## monolayer NbOBr2 in the NbOI2 structure, at +4% strain along the metal-oxygen chain axis with the other axis held, relaxed from a polar start
r2SCAN results
remark: not checked against measurements
lattice constant along the metal-oxygen chain axis: 4.041 Å
lattice constant along the halogen-bridged axis: 7.033 Å
thickness d (outermost atomic plane to outermost atomic plane): 4.18 Å
metal dimerization (long minus short metal-metal distance across the halogen bridges): 1.001 Å
in-plane 2D electric polarization: 232 pC/m
cation effective charge over the full polar displacement: 8.3 e

## porous carbon-doped oxide (SiCOH) with a methyl-to-silicon ratio of 2:3 (Si27C18O45H54 supercell), reaction Si-CH3 + H2 → Si-H + CH4 of one molecule with one Si-CH3 bond, at a typical Si–C linkage of 1.84 Å, target Si bonded to 3 O and 1 C, leaving C to 3 H and 1 Si, with Si–C–X angles of 111°, 111° and 111°
r2SCAN on r2SCAN+rVV10 geometries results
remark: the same calculation in r2SCAN+rVV10 missed its lab check on reaction energies; the glass is a bond-switching model
ΔE_rxn (vs. free molecule + empty glass, by-product removed to the gas phase, negative = favourable): -0.10 eV

## Si vacancy in the terminating Si layer of C40 TaSi2(10-12), non-reconstructed surface, lowest-γ termination
PBEsol results
remark: the same calculation in r2SCAN missed its lab check on pure metals' adatoms; uses lower magnetic states in which it wasn't relaxed; this ideal face wouldn't be stable in equilibrium
Em (∥ [010]): 0.41 eV
ΔEf + ΔEm for diffusive transport along [010], stoichiometric crystal at 300 °C: 1.26 eV

## nickel monoaluminide (Pm-3m, No. 221), vacancy-assisted Ga migration, substitutional on the Ni site, paired with V_Ni
RPBE on r2SCAN geometries results
remark: the same calculation in r2SCAN missed its lab check; an upper bound
activation energy of diffusion at a fixed vacancy concentration: 2.39 eV

## non-crystalline In-Zn oxide of metal composition In:Zn = 1:3, O atom (bonded to 1 In and 3 Zn; 3.14 Å from the defect) at an O vacancy holding one H (charge +1; as H on metal; the missing O was bonded to 4 Zn; nearest metals Zn at 1.7 Å, Zn at 2.0 Å, Zn at 2.4 Å, Zn at 2.6 Å and Zn at 3.4 Å)
r2SCAN results
remark: such values missed their lab check; a learned potential made the glass; includes a lasting rearrangement of the glass
¹⁷O QCC (C_Q): -1.06 MHz
EFG tensor asymmetry: 0.80

## gas-phase reaction SnCl3(NCO) → SnCl3 + NCO
PBE0-D3(BJ) results
remark: not checked against measurements
BDE at 298 K: 331.1 kJ mol⁻¹
ΔS(298 K, 1 bar) for the reaction: 155 J/(mol K)

## the gas-phase dissociative ionization e⁻ + MgCl(NMe2) → MgCl⁺ + NMe2 + 2 e⁻
PBE0-D3(BJ)//ωB97X-D3(BJ) results
remark: not checked against measurements
thermochemical threshold at 0 K: 10.45 eV

## fragmentation of gaseous Nb(OH) into Nb⁻ and OH upon electron attachment
B2GP-PLYP-D3(BJ)//ωB97X-D3(BJ) results
remark: not checked against measurements; an atom's spin-orbit lowering may be too small
thermochemical threshold at 0 K: 4.10 eV

## initially bare (10-10)-oriented AlN after a surface uptake of 9.7 × 10¹⁴ HCl/cm², cell area 0.93 nm²
r2SCAN+rVV10 results
remark: a rebuilt layer, which a real surface needn't reach
Bader charge before modification (mean), lifted surface Al bonded to 4 added Cl: 2.43 e
average Bader charge after modification on lifted surface Al bonded to 4 added Cl: 2.47 e

## a-In–Ga–Zn–O with cation ratio In:Ga:Zn = 1:1:4, In atom (bonded to 5 O; 3.77 Å from the defect) at an O vacancy (charge +2; the missing O was bonded to 1 In, 1 Ga and 1 Zn; nearest metals Ga at 1.9 Å, In at 2.1 Å, Zn at 2.3 Å, Zn at 3.2 Å and Zn at 3.3 Å)
r2SCAN results
remark: not checked against measurements; a learned potential made the glass; includes a lasting rearrangement of the glass; without the cell's charged background, about 0.2 eV higher per unit of positive charge; with the core hole its sign may differ
ΔEB(In 1s, initial state) with respect to the pristine-film In average: -0.01 eV
initial-state In 1s core-level binding energy shift relative to the same atom in the defect-free structure: -0.18 eV

## the gas-phase dissociative ionization e⁻ + ZrF3(NMe2) → ZrF2(NMe2)⁺ + F + 2 e⁻
ωB97M-V//ωB97X-D3(BJ) results
remark: not checked against measurements
thermochemical threshold at 0 K: 13.33 eV

## Yb dopant on the Al sublattice at the (11-20)-plane 180° domain wall in wurtzite AlN, inversion boundary with armchair structure, defects carrying charge 0, one in each 107 Å² of the wall plane
LDA on r2SCAN+rVV10 geometries results
remark: not checked against measurements
domain-wall binding energy of the defect (positive = bound): 0.023 eV
absolute energy difference between the two domains: 0.000 eV

## H interstitial near the amorphous Al2O3/amorphous InGa3Zn2O8 interface, 4.1 Å inside a-Al2O3 from interface 2, coordinated by 1 O (q = +1) or 2 Al (q = -1), EF = EV of a-InGa3Zn2O8, H2 molecule reference
HSE06 results
remark: one site in one model; its depth differs with its charge; not checked against measurements
formation energy of the defect with charge q = -1: 4.37 eV

## clean Mo(110) surface, reaction MoCl5 → MoCl4* + Cl* at a full inhibitor layer of bis(dimethylamino)dimethylsilane (bound by SiMe2(NMe2)2 → SiC6H17N2* + ½ H2; 2.0 per nm²), less one molecule per cell,, cell footprint 1.54 nm², gas pressure set to 10 Pa
transition-state theory on rev-vdW-DF2//r2SCAN+rVV10 results
remark: not checked against measurements; an upper limit; with estimated vibrations
log10 γ (γ = reaction probability per collision) at 400 °C: 0.0

## P-O acid hydrolysis in PO(OH)2-OSi(OH)3 (cluster model of PSG, etchant: H3O⁺, solvent: water), explicit solvation by 3 further H2O, 1 mol dm⁻³ etchant, by an associative mechanism
ωB97M-V/C-PCM//B3LYP-D4 results
remark: this method missed its lab check; in ωB97M-V/SMD it lies below a neighboring minimum, so is no barrier from that side; probably too high, as the hydronium must stay beside the bond
Gibbs energy of activation for TS1 measured from the separated reactants (P-O formation and H transfer, 25 °C): 106.8 kJ mol⁻¹

## gas-phase reaction Ta(NEt2)5 + H2O → Ta(NEt2)4(OH) + HNEt2
ωB97M-V//PBE0-D3(BJ) results
remark: not checked against measurements; the reactants first form a complex; the barrier from the reactants' complex may be much higher
one-step activation enthalpy at 298 K relative to the separated reactants: -0.2 kJ mol⁻¹
Δ‡G (one step, 298 K, 1 bar, from separated reactants): 52 kJ mol⁻¹
Δ‡G (one step, 500 K, 1 bar, from separated reactants): 87 kJ mol⁻¹
Δ‡G (one step, 700 K, 1 bar, from separated reactants): 121 kJ mol⁻¹

## calcium disilicide (R-3m, No. 166), randomly distributed Ca vacancies, c = 6.1/100 per lattice site, or 18% relative to Ca sites only
LDA on PBEsol geometries results
electronic density of states at the Fermi energy, N(EF): 0.22 states/(eV atom)

## cubic dysprosium sesquioxide, C_O center
r2SCAN with HSE06 band edges results
remark: such peaks were too low in GaN
Eem (radiative h⁺ capture, initial charge 0): 1.31 eV

## bare bixbyite In2O3(111), reaction InCl3(en)* + 3 H* (on O) → In vacancy holding 3 H + InCl3(en)(g) (en = ethylenediamine) at a top In atom (originally bonded to 5 O), 1.78 nm² cell
r2SCAN+rVV10 results
remark: not checked against measurements; a state may be metastable; the last uptake includes an O atom's return to its site
energy cost of releasing the etch product from the surface into the gas phase: 3.69 eV

## gas-phase dissociative electron attachment e⁻ + TeMe2 → TeMe⁻ + CH3
CCSD(T)//ωB97X-D3(BJ) results
remark: not checked against measurements
thermochemical threshold at 0 K: 0.52 eV

## cubic yttrium sesquioxide, Ge_Y center, global-minimum configuration found for each charge state
r2SCAN results
remark: not checked against measurements
relaxation volume (charge state +1, electron reservoir at the VBM): -10.2 Å3
charge-state +1 relaxation volume, Fermi level pinned to the conduction band edge: -5.9 Å3
minimum dE_f/dε over defect orientations for biaxial tensile strain in the (001) plane, q = +1, EF at the VBM: 60 meV/%
biaxial strain coefficient of the defect formation energy ((001) plane, tensile positive), highest value over all orientations, charge state +1, Fermi energy at the valence-band edge: 114 meV/%
rate of change of the formation energy with uniaxial-stress tensile strain along [110], q = +1, Fermi energy at the valence band edge, lowest value over orientations: -5 meV/%
maximum strain derivative of the defect formation energy over orientations, uniaxial tension along [110], charge state +1, Fermi level at the VBM: 54 meV/%

## a-In–Ga–Zn–O with cation ratio In:Ga:Zn = 3:1:2, O atom (bonded to 2 In and 2 Zn; 3.95 Å from the defect) at interstitial H (charge +1; as a hydroxyl; nearest metals In at 2.6 Å, In at 2.7 Å, Ga at 2.9 Å, In at 3.0 Å and Ga at 3.1 Å)
LAK on r2SCAN geometries results
remark: such values missed their lab check; a learned potential made the glass
¹⁷O QCC (C_Q): -2.74 MHz

## Si-terminated fluorite NiSi2(111) / one sheet of graphene / Si-terminated fluorite NiSi2(111) junction, listed from the bottom up, matched at 3:7:3 surface cells, strained by up to 0.7%, each crystal's close-packed rows turned from the last one's by 11° then 11°, the two leads aligned, taking the sheet's zigzag rows
r2SCAN+rVV10 results
remark: an idealized interface
interlayer spacing (between the graphene and the upper NiSi2): 3.37 Å
shortest C-Si distance (between the graphene and the upper NiSi2): 3.41 Å

## the reaction CH3* + O* → CH2* + OH* on Rh(211)
rev-vdW-DF2 results
remark: not checked against measurements
ΔEr (each adsorbed species calculated separately): -0.19 eV

## wz-GaN with a cation-site Y concentration of 8.33%, biaxially strained (+3%) (0001) film, single Ga44Y4N48 SQS, coherent polarization reversal through the layered hexagonal phase
r2SCAN+rVV10 results
remark: this method missed its lab check; real films switch at far lower fields
intrinsic coercive field for forward switching, from the steepest slope of the energy path: 31.0 MV/cm
homogeneous-switching coercive field from the path's steepest slope, backward: 31.0 MV/cm

## cyclo[CH(CH3)CH2CH2CH2CH2] adsorbed on Sc/Si-terminated ScSi(010) (axes c < a < b)
rev-vdW-DF2 results
nearest-neighbour C_ads–Sc_surf distance: 2.76 Å
nearest-neighbour H_ads–Sc_surf distance: 2.28 Å
d_max(C-C) within the adsorbate: 1.56 Å

## the reaction cyclo[C(CH2CH3)CH2CH2CH2CH]* → cyclo[C(CH2CH3)CH2CH2CHCH]* + H* on Si-terminated NiSi2(111)
optB88-vdW//rev-vdW-DF2 results
remark: not checked against measurements
ΔEr (each adsorbed species calculated separately): 0.03 eV

## In2O3 (space group Ia-3) with 6.25% of the In atoms replaced by Tl (1.9×10²¹ cm⁻³), ordered neutral dopants, site CN = 6 (O neighbors), undoped-host lattice (r2SCAN), site sym. 2, w/o SOC
HSE06 on r2SCAN geometries results
remark: not checked against measurements; another form is close in energy, and other methods may prefer it
doping-induced shift of the lowest sublevel of the split valence band edge: -0.008 eV
spectral weight in the lowest-energy level arising from valence band edge splitting: 74 %
shift caused by doping in the second lowest of the levels split from the top of the valence band: 0.101 eV
SW of the 2nd-lowest VBM sublevel: 22 %

## aqueous GeH(GeH3)2-H + OH⁻ reaction (Ge–H scission in a cluster model of Ge), explicit solvation by 6 extra waters, 1 molar etchant, direct channel, not via an adduct
r2SCAN-D4/SMD//B3LYP-D4 results
remark: this method missed its lab check; ωB97M-V's barriers for Ge and SiGe are far above those from measured etch rates
Gibbs free energy barrier at 25 °C (largest rise from the reactants or any preceding minimum): 119.5 kJ mol⁻¹
log₁₀(k_TST/s⁻¹) per bond (25 °C, [etchant] = 1 M): -8.1

## unsupported 10-cation-layer (011) slab cleaved from ferroelectric o-HfO2 (Pca21), polar axis ∥ c, adsorbate-free
r2SCAN+rVV10 results
remark: the same calculation in HSE06 missed its lab check; it may have no barrier to the lower form; only metastable; the k-mesh can miss a band edge
depth of the bulk valence band maximum below the vacuum level of the positive polar face: 4.97 eV
bulk-referenced ionization potential of the negatively polarized surface: 7.90 eV

## sapphire (aluminum(III) oxide), Ge_Al center, global-minimum configuration found for each charge state
DD-r2SCAN results
remark: not checked against measurements
charge-state transition level (+/-) referenced to the VBM: 7.07 eV
pressure coefficient of the (+1/-1) transition level relative to the valence band maximum: 33 meV/GPa
shift per unit pressure of the (+1/-1) trap depth measured from the conduction band edge, EC − ET: 17 meV/GPa

## a-In–Ga–Zn–O with cation ratio In:Ga:Zn = 1:3:6, O atom (bonded to 2 Ga and 2 Zn at 1.85 to 2.16 Å), defect-free quenched configuration #4
r2SCAN with semicore states results
remark: such values missed their lab check; a learned potential made the glass; the sign means little, as η is near 1
¹⁷O QCC (C_Q): -3.59 MHz